DFT results

When zircon scandium orthovanadate is calculated with r2SCAN, the magnetic moment per atom is 0.00 Bohr magnetons per atom.
When MnCrSeO6 (P21212, #18) is calculated with r2SCAN+U+rVV10, the magnetic moment per atom is 0.00 Bohr magnetons per atom.
We ran r2SCAN on LaFe2Al10 (Cmcm) and found that its magnetic moment per atom is 0.00 Bohr magnetons per atom.
We ran r2SCAN on Pd2Cu (I4/mmm, #139) and found that its magnetic moment per atom is 0.00 Bohr magnetons per atom.
When RbAu3Se2 (P-3m1, #164) is calculated with r2SCANh, the magnetic moment per atom is 0.00 Bohr magnetons per atom.
When BaAg (Pnma) is calculated with r2SCAN, the magnetic moment per atom is 0.00 Bohr magnetons per atom.
We ran r2SCAN on MnZn5 (Cmmm, #65) and found that its magnetic moment per atom is 0.00 Bohr magnetons per atom.
When cristobalite-like germanium(IV) selenide (I-42d, #122) is calculated with r2SCAN+rVV10, the magnetic moment per atom is 0.00 Bohr magnetons per atom.